Calculated properties

LaZnGa3 (P21/m), (001) surface, 17.1 Å film by DFT-HSE06 => work function 4.47 eV
La3SmN4 (Pm-3m) by DFT-HSE06 (remark: doubtful: the run may have ended in a false, metastable or unconverged electronic or spin state) => density of states within about 0.4 eV of the Fermi level 0.462 states/eV per atom, spin polarisation near the Fermi level 98.40 %, shear modulus (Hill average) 76.05 GPa, Young's modulus (Hill average) 186.1 GPa, largest spin moment on one atom 5.170 μB
In2Se (P63/mmc), (0001) surface, 22.5 Å film by HSEsol+SOC => density of states within about 0.2 eV of the Fermi level 0.218 states/eV per atom
Pd3PtGe2(001) (C2/c), 3.8-Å-thick slab by DFT-r2SCAN => surface energy 1.23 J/m²
Ba4HfZrO8 (Cmmm) by DFT-HSE06 => volume 16.7 Å³ per atom
BeZnS2(11-20) (Cm), 5.4-Å-thick slab by DFT-HSE06 => electron affinity 3.47 eV
Pt5In, (010) surface slab, ≈8-Å-thick layer, film plane {110} in the underlying cubic frame by DFT-r2SCAN => density of states within about 0.2 eV of the Fermi level 1.134 states/eV per atom
VSnSe4, S on the Se site (next to 2 Sn and 1 V) in a sheet, 12.5% S-doped by DFT-r2SCAN => lattice constant a 3.605 Å, lattice constant b 12.66 Å, height between the outermost atoms 3.266 Å, mean distance from the doped site to its 3 nearest neighbours 2.522 Å, change in area per atom -1.157 %
GaAl4N5 (I4/m) by r2SCAN+D4 => volume 8.4 Å³ per atom
CaAl4 (I4/mmm), Sc substituting for Ca, 1 in 9 by DFT-HSE06 => substitution energy 0.89 eV
delafossite AgInO2, Rh on the In site, sublattice concentration 1/7 by DFT (LDA) (remark: doubtful: it includes the strain energy of another functional's geometry) => substitution energy 1.97 eV
Hg2Zn2S3Te (Pm), Br substituting for S (site 3 of 6), 1 in 12 by r2SCAN+SOC (remark: doubtful: it includes the strain energy of another functional's geometry) => substitution energy 0.47 eV
BaLaS2F(100) (P4/nmm), 6.3-Å-thick slab by PET-MAD-S 1.6 (machine-learned potential) => surface energy 0.86 J/m²
ScHfZnIn (P4mm) by DFT-PBEsol => bulk modulus 96 GPa
K3CrO8 (I-42m), neutral O interstitial, 24-atom cell by SCAN => net spin moment of the cell 2 μB, largest spin moment on one atom 1.242 μB
Ag2HgSiS3Se (Cm) by r2SCANh => calculated widest gap near the Fermi level 1.304 eV, calculated gap between filled and empty levels 1.304 eV
BaPtAl6 (P4/mmm), neutral Pt self-interstitial, cell size N_atoms = 32 by DFT-HSE06 => density of states within about 0.4 eV of the Fermi level 0.234 states/eV per atom
IrGe4 (P3121), Pt on the Ir site, sublattice concentration 1/6 by MS0 (remark: doubtful: it includes the strain energy of another functional's geometry) => substitution energy -0.13 eV
CsRbIn2O2 (Cm), neutral interstitial H atom, 36-atom supercell, referenced to the pure elements by DFT-r2SCAN => defect formation energy 0.67 eV
Pt2Au, (0001) surface slab, thickness ≈ 14 Å, indexed as {111} in the underlying cubic cell, Ni substituted for the outermost Pt by DFT-HSE06 => net moment 0.37 μB per atom
BaTa2O6 (P-31m) by DFT-HSE06 => lattice constant a 5.347 Å, lattice constant c 5.695 Å, density 7.010 g/cm³, mean distance to the nearest neighbour 2.068 Å, mean distance from Ta to its 6 nearest neighbours 1.986 Å [observed: BaTa2O6 (hexagonal, P6/mmm): density 7.65 g/cm³ (experimental density)]
Pd3NiSi4 (Pm), neutral Pd vacancy (site 3 of 3), cell size N_atoms = 32 by DFT-HSE06 => density of states within about 0.4 eV of the Fermi level 0.225 states/eV per atom
Cd2SnS2Se(11-20) (P3m1), 4.0-Å-thick slab by DFT-PBEsol => surface energy 0.25 J/m²
LaAg5 (F-43m), neutral Ag vacancy (6-fold site), cell size N_atoms = 24 by DFT-HSE06 => density of states within about 0.4 eV of the Fermi level 0.424 states/eV per atom